First-principles data

r2SCAN predicts that the Ca2Pd2Ge(1 1 1) surface [Fdd2] has an E_surf of 0.94 J/m². r2SCAN gives the Sr3CaRhO6(11-20) surface [R-3c] an E_surf of 0.97 J/m².